Computed values

monoclinic AgSnBi2Te4 in P2/m, under 8 GPa pressure by DFT (PBEsol) → DOS within ~0.2 eV of E_F 0.376 states/eV per atom